Computed values

Q: What does PBE+D3(BJ) give for B7N8Sc (space group Pmm2, orthorhombic)?
A: The volume is 9.7 Å³ per atom.